DFT results

Compound, Symmetry, Case, Method, Remark, Result
HCO adsorbed on ethylbenzene-precovered Mo(321) (1.2 PhEt/nm²), -, "1.67 nm² cell, PhEt: ethylbenzene", optB88-vdW//rev-vdW-DF2, the same calculation in rev-vdW-DF2 missed its lab check on clean surfaces; the clean surface's cell may differ in width, ΔE_ads relative to the clean surface (positive = weaker adsorption) -0.01 eV
theta-Al2O3, No. 12, "Hf-for-Al substitution (Hf_{Al}), Al site with O coordination number 6 and average bond distance 1.93 Å, supercell moment 1 μB for charge 0, 0 μB for charge -1", DD-r2SCAN, such values missed their lab check, full width at half maximum of the emission band at 0 K for hole capture at charge -1 0.75 eV
bare monoclinic ZrO2(001), -, "etch step Cl2(g) → Cl (on 1 O and 2 Zr) + Cl (on 1 Zr) (Cl2 breaking its Cl-Cl bond), 1.07 nm² cell", HSE06-D3(BJ)//r2SCAN+rVV10, "the surface is metastable, as it has a lower form", "calculated E_g of the thin slab before reaction, surface states included 5.05 eV; highest occupied level of the slab relative to the vacuum level before reaction -8.05 eV; lowest unoccupied orbital energy of the initial slab on the absolute vacuum scale -3.00 eV"
the aqueous equilibrium [Ba(C6H4O2)(H2O)6] + H2O ⇌ [Ba(C6H4O2)(OH)(H2O)6]⁻ + H⁺, -, "ligand, in any protonation state: catecholate", ωB97M-V/C-PCM//B3LYP-D4 with no outer waters and a literature proton hydration energy, the same calculation in ωB97M-V/SMD missed its lab check, "dissociation constant (pKa, 25 °C) 16.8"
"W in place of Cu at a Σ5 symmetric tilt grain boundary in FCC Cu (boundary plane (210), tilt axis [001])", -, "W at one atom per 0.14 nm² of GB, loading along the GB normal at 0 K, no Poisson relaxation, 30-site bicrystal cell, narrowest dimension 3.6 Å, GB separation 12 Å, strain from clean bicrystal length L_0, σ > 0 in tension", GGA-PBEsol, not fully relaxed, σ_n at ε = 30% 15.3 GPa
amorphous In-Ga-O with In:Ga = 1:2, -, "Ga atom (bonded to 5 O at 1.88 to 2.06 Å), defect-free, melt-quenched sample 5", HSE06 on r2SCAN geometries, such values missed their lab check; a learned potential made the glass, C_Q(⁷¹Ga) 7.7 MHz
water-induced Si–Si bond scission in the Si(SiH3)(OH)2-SiH3 cluster model of silicon in aqueous solution, -, "extra explicit H2O: 6, medium: pure water, mechanism: associative", r2SCAN-D4/SMD//B3LYP-D4, this method missed its lab check; the change with temperature is unreliable, base-10 logarithm of the per-bond Eyring rate (s⁻¹) in neat water at 80 °C 0.6; base-10 logarithm of the per-bond Eyring rate (s⁻¹) in neat water at 160 °C 1.1
NTa2, No. 162, Na interstitial defect (Na_{i}), RPBE on r2SCAN geometries, not checked against measurements, E_sol(Na) vs. bulk Na 8.75 eV